Simulation summary

When HCl/Ge(100)-(2×1)-Cl (one Cl bonded to each dimer atom) (coverage 0.78 per nm², intact) is calculated with HSE06-D3//r2SCAN+rVV10 (remark: not checked against measurements), the binding energy to the surface (negative if bound) is -0.16 eV. We ran ωB97X-D3(BJ) on the gas-phase ligand exchange Cu(Me-amd) + Zn(C2H5)2 → Cu(C2H5) + Zn(Me-amd)(C2H5) (Me-amd: N,N'-dimethylacetamidinate) and found that its Cu-C bond length in the first product (bond formed by the reaction) is 1.92 Å, its Cu-C Mayer BO (bond formed, product 1) is 1.09 and its Hirshfeld atomic charge of copper in product 1 is 0.26 e. When body-centered cubic sodium (r2SCAN structure) is calculated with LAK + Boltzmann transport with a constant mean free path (remark: the same calculation in r2SCAN missed its lab check), the normal Hall coefficient at 295 K (low field, negative for n-type conduction) is -2.35 ×10⁻¹⁰ m³/C. We ran r2SCAN-D4/SMD//B3LYP-D4 on the reaction of the HF2⁻ anion with In(OH)2(H2O)–PH2 (model compound for InP) that cleaves the In–P linkage in water (3 further explicit waters, etchant at 1 mol/L, a path on which the metal first binds the new group) (remark: this method missed its lab check; includes the metal's uptake of water; the metal may hold too few waters) and found that its ΔG of the product complex vs. separated reactants (25 °C) is -9.1 kJ/mol. We ran RPBE on r2SCAN+rVV10 geometries on single Pt atom on freestanding 1T-SnS2 monolayer with two S vacancies at nearest sites on opposite faces (remark: not checked against measurements) and found that its through-plane migration barrier across the sheet from the landing site is 1.37 eV. When non-defect Ge–Ge bond near the interface of Ge(001) covered by GeO2 (1.1 Å into the Ge from interface 1, total charge 0, reaction: Ge-Ge + H2 → Ge-H + H-Ge) is calculated with r2SCAN+rVV10 (remark: one path at one site in one model; not checked against measurements), the apparent reaction barrier measured from the isolated neutral site and gaseous H2 is 2.73 eV and the FS energy referenced to the separated reactants, neutral site and gas-phase H2 is 1.25 eV. When the gas-phase dissociative electron attachment e⁻ + TaCl5(NCMe) → TaCl5⁻ + MeCN (NCMe: acetonitrile) is calculated with r2SCAN-D4//ωB97X-D3(BJ) (remark: not checked against measurements), the 0 K thermochemical limit for the reaction is -1.50 eV. When the reaction B2* → 2 B* on Si-terminated NbSi2(10-12) is calculated with rev-vdW-DF2 (remark: the surface itself rearranges; a lower path, on which other bonds change too, may exist), the B–B separation in the transition state of the bond undergoing scission is 2.38 Å, the abs(ν_imag) at the TS, rigid slab is 96 cm-1, the q_ads(TS), net Bader charge is -2.19 e and the change in forward activation energy on including zero-point energy is -0.05 eV. We ran ωB97X-D3(BJ) on the transition state of the gas-phase protolysis Pt(MeCp)(CH3)3 + HCl → Pt(MeCp)(CH3)2Cl + CH4 (singlet path, step 2 of 2) and found that its hydrogen–carbon distance for the bond that the reaction forms is 1.14 Å and its H–C Mayer BO (bond made in the reaction) is 0.75. We ran RPBE on rescaled rev-vdW-DF2 geometries on Hf in place of one Al atom 2.3 Å below the Al-terminated θ-CuAl2(001) surface (remark: the same calculation in rev-vdW-DF2 missed its lab check on pure metals) and found that its formation energy of substitutional Hf on the Al site (referenced to the elemental solids) is -0.15 eV and its segregation energy E_seg with respect to the same type of site at a depth of 4.7 Å (negative if this site is favoured) is 0.16 eV. When a free-standing [110] nanowire (d = 0.64 nm) of platinum (Pt) [Fm-3m, No. 225] (6 atoms per repeat) is calculated with r2SCAN on rescaled PBEsol geometries, the largest atomic moment, m_max is 0.54 μB, the lowest signed atom-resolved magnetic moment (positive along the largest moment) is 0.48 μB and the sum of local magnetic moments per 6-atom cell is 3.06 μB. We ran RPBE//rev-vdW-DF2 on the elementary step MoOI3* → MoOI2* + I* on O-covered Mo(110) with 8.0 preadsorbed O atoms per nm² (1.12 nm² cell) (remark: this method puts whole depositions too far uphill; the layer rearranges into a higher form than its reference, and a lower one may exist) and found that its reaction energy for separately adsorbed reactants and products is -0.29 eV.